Q: What does PBEsol ΔSCF on r²SCAN+rVV10 geometries give for a C atom (in C4H9Cl2HfO; bonded to 3 H and C; one of 3 alike) of the adsorbed product of the step O-HfCl3* + tBuOH → O-HfCl2(OtBu)* + HCl (earlier: HfCl4 binds at O-H and loses Cl as HCl) on silanol-terminated SiO₂ (α-cristobalite, (101) face) with 4.9 single ≡Si–OH sites per nm² (coverage 0.61 × 10¹⁴ cm⁻²) (remark: not checked against measurements; the product may have lower forms)?
A: The core-level C 1s binding-energy shift (relative to C bonded to 3 H and C in gaseous tBuOH) is -0.41 eV.